gas-phase reaction SiH3(NiPr2) → SiH2 + HNiPr2 by PBE0-D3(BJ) (remark: not checked against measurements) -> ΔH_rxn at 298 K 270.8 kJ/mol, reaction entropy ΔS_r (298 K, 1 bar) 161 J/(mol K)
diamond cubic Si, substitutional Ag, charge -2, spin 1/2, about C1 symmetry, nucleus: Si with 4 Si at 2.34 to 2.37 Å, 5.92 Å from the atom with the most spin by HSE06 (remark: the isotropic part lacks core polarization) -> isotropic hyperfine constant a(²⁹Si) -16.6 MHz, anisotropic part b of the silicon-29 hyperfine interaction (where A∥ = a + 2b) -2.56 MHz
pristine Ge(001)(2×1), band of the antisymmetric Si-H stretch of SiH3 bonded to Si (one mode per cell) at the reacting site after the step Si2H6(g) → Si2H5* + H* (at neighbouring atoms of two dimers in one row (bare Ge and bare Ge)), 2.6 nm² cell by r2SCAN+rVV10 (remark: the product may have lower forms) -> harmonic frequency 2218 cm⁻¹, anharmonicity-corrected wavenumber (Morse model) 2142 cm⁻¹, harmonic wavenumber with deuterium substituted for hydrogen 1601 cm⁻¹
the reaction NH* → H* + N* on N/Ti-terminated TiN(100) by optB88-vdW//rev-vdW-DF2 (remark: the same calculation in rev-vdW-DF2 missed its lab check) -> forward barrier E_a,fwd, referenced to the adsorbed reactant 2.46 eV
one Mo atom on suspended single-layer 1H-WS2 with one O substituting for S on the upper side, where it lands from below by r2SCAN+rVV10 (remark: this method missed its lab check) -> z − z_mid, with z_mid the mid-plane of the sheet -3.50 Å
SiO2(101) (α-cristobalite, single SiOH: 4.9 nm⁻²), N atom (in C4H12N2Sn; bonded to 2 C and Sn; accepting an H bond from O) of the adsorbed product of the step O-Sn(NMe2)3* + H → O-Sn(NMe2)2* + HNMe2 (earlier: Sn(NMe2)4 binds at O-H and loses NMe2 as HNMe2), coverage 0.61 per nm² by r2SCAN+rVV10 (remark: the product may have lower forms) -> N-C bond distance 1.46 Å, N-Sn bond distance 2.14 Å, H···A hydrogen-bond length (accepted from O) 1.60 Å, height z (z = 0 at the top heavy atom of the adsorbate-free surface) 1.8 Å
gas-phase reaction AlMe2(OiPr) + H2O → AlMe2(OH) + iPrOH by ωB97M(2)//PBE0-D3(BJ) (remark: not checked against measurements) -> ΔH_rxn at 298 K 1.3 kJ/mol
single Mn dopant replacing a host atom 3.7 Å under the Cu(110) surface by r2SCAN+rVV10 on rescaled rev-vdW-DF2 geometries (remark: the same calculation in rev-vdW-DF2 missed its lab check on pure metals) -> substitution energy relative to an isolated Mn atom and bulk Cu -3.30 eV
amorphous In-Ga-Zn-O (In:Ga:Zn = 3:1:2), O atom (bonded to 2 In and 1 Zn; 3.21 Å from the defect) at an O vacancy holding one H (charge +1; as H on metal; the missing O was bonded to 3 In; nearest metals In at 2.0 Å, In at 2.0 Å, In at 2.2 Å, Ga at 3.5 Å and Zn at 3.7 Å) by HSE06 on r2SCAN geometries (remark: such values missed their lab check; a learned potential made the glass) -> ¹⁷O C_Q 3.57 MHz
amorphous Al2O3 with 7.2 OH per 100 Å² of surface, MoF6 adsorbed on a full inhibitor layer of ethanol (bound by EtOH + OH* → C2H5O* + H2O; 5.4 per nm²), less one molecule per cell,, 1.11 nm² cell by optB88-vdW//r2SCAN+rVV10 (remark: not checked against measurements; one patch of a glass that a learned potential made; the slab has a lower form) -> energy of molecular adsorption, with negative values meaning bound -0.97 eV
Zr3Cu4Si4 in Immm, r2SCAN structure, axes a < b < c by PBEsol + Boltzmann transport with a constant mean free path (remark: not checked against measurements) -> relative resistivity change in a transverse magnetic field (orbital effect, averaged over three axes, B times mean free path of 100 T nm) 1.6 %, relative resistivity change in a transverse magnetic field (orbital effect, averaged over three axes, B times mean free path of 1000 T nm) 46 %, orbital LMR at B × MFP = 100 T nm (mean of three axes) 0.87 %, orbital LMR at B × MFP = 1000 T nm (mean of three axes) 18 %
SnO2 (P42/mnm) with Nb on 3.12% of the Sn sites (8.6×10²⁰ cm⁻³), periodic array of neutral dopants, at the undoped r2SCAN lattice, no spin-orbit coupling by LAK on r2SCAN geometries (remark: not checked against measurements; dopant states pin the Fermi level, so the carrier count is an estimate) -> dopant-induced VB edge shift (host-core reference) 0.002 eV, spectral weight P_Km(k) of the valence band edge state 100 %, projection of the VBM state onto Nb 0.0 %, VBM exchange splitting ΔE_ex (minority − majority) -0.002 eV, ΔE_CBM (doped minus undoped, host cores aligned) 0.108 eV, Bloch character retained by the conduction band edge 95 %
Langmuir–Hinshelwood reaction between Mo(NH2)F* and H* giving Mo(NH2)* and HF* on Mo/N-terminated beta-Mo2N(001) by harmonic transition-state theory on r2SCAN+rVV10//rev-vdW-DF2 (remark: the same calculation in rev-vdW-DF2 missed its lab check on barriers; the saddle is only one stage's, and another may be higher; DFT didn't follow the whole path) -> log₁₀(k_1/s⁻¹), forward step, per site with θ = 1 for each adsorbed reactant, T = 200 °C -12.2, log₁₀(k_1/s⁻¹), forward step, per site with θ = 1 for each adsorbed reactant, T = 300 °C -7.5, log₁₀(k_1/s⁻¹), forward step, per site with θ = 1 for each adsorbed reactant, T = 400 °C -4.3, log10 of the reverse rate constant in s⁻¹ at 300 °C, per site at unit coverages 11.8
second transition state in the aqueous cleavage of the Si-H bond of Si(SiH3)(SnH3)(OH)-H (a cluster model of SiGeSn) by HF, 3 further explicit waters, etchant at 1 mol/L, associative path; at this point: Si-H breaks and H transfer by B3LYP-D4/C-PCM -> silicon–hydrogen separation along the bond to the leaving group 1.808 Å, magnitude of the imaginary frequency ν‡ 975 cm⁻¹
ZnO (wurtzite), Be content 41.7% of cation sites, stress-free, one quasi-random Zn28Be20O48 cell by HSE06 (remark: not checked against measurements) -> longitudinal acoustic velocity along c (open circuit) 7.23 km s⁻¹
unsupported (10-10) nanosheet of 4 cation layers taken from the wurtzite polymorph of ZnO (P6_3mc), bare by r2SCAN on r2SCAN+rVV10 geometries (remark: not checked against measurements) -> surface energy σ (mean of both faces) 1.12 J m⁻², excess energy over wurtzite bulk (P63mc) 292.5 meV per cation, absolute value of the vacuum-level discontinuity across the film 0.01 eV